Calculated properties

crystal & space group & system & observed & functional & result \\
\hline
K$_2$Sn$_2$AsSb & P3m1 & - & - & PET-OMAD-S+D3(BJ) (machine-learned potential) & volume per atom 31.2 Å3/atom \\
InGa4AlP6 & R3 & -1% biaxial strain in the (0001) plane & - & r²SCAN+D3(BJ) & strain energy per atom 2.758 meV per atom; mean biaxial stress (tension positive) -2.115 GPa \\
TiCoAl$_2$ & P4/mmm & - & - & PET-OMat-S (machine-learned potential) & formation energy -0.40 eV/atom \\
H$_3$Cu$_2$O$_3$Br & R$\bar{3}$m & - & H3Cu2O3Br (orthorhombic, Pnma): density 4 g/cm³ & r2SCAN & mass per unit volume 4.316 g/cm3; mean nearest-neighbour distance 1.345 Å; unit-cell edge length a 6.984 Å; c-axis length 14.10 Å \\